When tetragonal CoLa$_{2}$BaS$_{5}$ in I4/mcm is calculated with HSE06, the theoretical E$_{g}$^dir is 2.50 eV and the theoretical band gap including spin-orbit coupling is 2.44 eV.